DFT results

Crystal & Case & Method & Remark & ¹⁷O quadrupolar coupling constant C_Q [MHz] \\
\hline
amorphous InGaZnO4 of low density (5.53 g/cm³) & O atom (bonded to 3 In at 2.09 to 2.16 Å), defect-free, quenched sample 3 & LAK on r2SCAN geometries & such values missed their lab check; a learned potential made the glass & 2.96 \\